compound	space group	case	theory	remark	result
Mo3Al	Pm-3n	Ru on Al's site, rich limits set by the pure elements or spontaneous vacancies, ignoring other compounds	RPBE on r²SCAN geometries	not checked against measurements	heat of solution of bulk ruthenium at the Mo-rich limit 0.60 eV; heat of solution of bulk ruthenium at the Al-rich limit 1.53 eV
a Ga vacancy with added H near the interface of pseudomorphic Al0.25Ga0.75N on GaN(0001)	-	4.2 Å into the Al0.25Ga0.75N from interface 1, the Ga face, (0001), of GaN against Al0.25Ga0.75N	DFT-r2SCAN	one site in one model; the defect moves or rebonds away from this site; not checked against measurements	binding energy Eb referenced to an isolated H atom, positive for a bound state, with the defect charge unchanged at +4 4.55 eV; binding energy Eb referenced to an isolated H atom, positive for a bound state, with the defect charge unchanged at +3 4.15 eV; binding energy Eb referenced to an isolated H atom, positive for a bound state, with the defect charge unchanged at +2 3.89 eV